Calculations on Y2ScCu3O6 [C2/m] with vdW-DF2 (remark: doubtful: it includes the strain energy of another functional's geometry) yield a ΔHf of -2.70 eV/atom.